With r2SCAN+SOC, we obtain for NbMoSnC (space group P-3m1) (remark: doubtful: it includes the strain energy of another functional's geometry) a formation energy from the elements of -0.25 eV/atom.
With MACE-MPA-0 (machine-learned potential), we obtain for K2NaLiPbO4 (space group Cm) a cell volume per atom of 15.9 Å³/atom.
With PBEsol, we obtain for MoMn3 (space group Cmcm) a D(E) averaged from about 0.2 eV below to about 0.2 eV above EF of 1.184 states/eV per atom, a spin polarization around the Fermi energy of 63.54 % and a maximum local spin moment of 2.358 Bohr magnetons.
Calculations on Pd5GaP (space group P4/mmm) with HSE06 yield a D(E) averaged from about 0.2 eV below to about 0.2 eV above EF of 0.098 states/eV per atom, a VRH shear modulus G of 69.86 GPa, an aggregate Young's modulus Y (VRH) of 185.4 GPa, an elastic stiffness coefficient c11 of 255.0 GPa, an elastic stiffness coefficient c12 of 171.4 GPa and an elastic stiffness coefficient c13 of 120.1 GPa.